Q: What does RPBE at r²SCAN's lattice give for the lithium-sodium pair (Li_i–Na_Zn) in wurtzite ZnO (P63mc) (q = 0, point group Cs) (remark: the structure may be metastable in r2SCAN)?
A: The mean distance from Li to 2 O neighbours (for the defect's Li) is 1.877 Å.